When a GeS/BiOI van der Waals heterostructure is calculated with r2SCAN+rVV10 with HSE06 band edges (remark: this method failed a lab check: barrier for holes), the valence band offset E_v(BiOI) − E_v(GeS) is -1.308 eV.